First-principles data

Task: estimate the HSE06 result for In₅AlAs₆ (space group #6).
Answer: calculated band gap 0.73 eV

Q: What does LDA give for In₄SnSe₈ (space group #160)?
A: The calculated band gap is 0.00 eV.

Q: What does MACE-MPA-0 (machine-learned potential) give for Hf2TaVGe2 (space group Immm)?
A: The atomic volume is 17.4 Å³ per atom.

Task: estimate the PBEsol result for LuFeGe₂ (space group #63).
Answer: atomic volume 16.9 Å³ per atom

Task: estimate the PBEsol result for MnCu₄S₅ (space group #82) (-1% biaxial strain in the (001) plane).
Answer: out-of-plane strain normal to (001) 1.446 %

Q: What does PBEsol give for Nb2Mo5 (space group I4/mmm)?
A: The elastic modulus C33 is 444.1 GPa, the elastic modulus C44 is 91.44 GPa, the Poisson's ratio ν_H in the Hill approximation is 0.310, the v_L (polycrystal) is 6.334 km/s, the v_t (polycrystal) is 3.325 km/s and the Debye temperature derived from elastic moduli is 440.3 K.

Q: What does LDA give for Mg₂FeO₄ (space group #65) (spins up-up-down) (remark: doubtful: the smearing may have much effect on the result)?
A: The energy referenced to the calculation started from parallel spins is 3.802 meV per Fe atom.

Task: estimate the PET-OMat-S (machine-learned potential) result for HfCoAl₅ (space group #123).
Answer: elastic modulus C44 70.51 GPa, Poisson's ratio ν_H in the Hill approximation 0.226, v_L (polycrystal) 6.213 km/s, v_t (polycrystal) 3.698 km/s and Debye temperature derived from elastic moduli 482.9 K

Task: estimate the HSEsol result for Cs2MgZnAg2S4 (space group C222).
Answer: calculated band gap 3.13 eV

Q: What does HSE06 give for Co3Ge (space group P63/mmc) (remark: doubtful)?
A: The enthalpy of formation is -0.03 eV/atom.

Task: estimate the PBEsol result for Ru₂Co₃Ni (space group #6) (at 3 GPa).
Answer: N(E) within ~0.4 eV of E_F 1.279 states/eV per atom, spin polarization ratio near the Fermi energy -10.65 % and largest local magnetic moment (spin contribution) 1.596 μB

Q: What does optPBE-vdW give for Ni₃Au₂CuSn₂ (space group #6) (-1.2% uniaxial strain along [100])?
A: The N(E) within ~0.2 eV of E_F is 0.540 states/eV per atom.